Computed values

- L10 CdPt: DFT (r2SCAN) V/N 17 A^3/atom
- Ba2Se4Si [P21/m]: DFT (r2SCAN) V/N 31 A^3/atom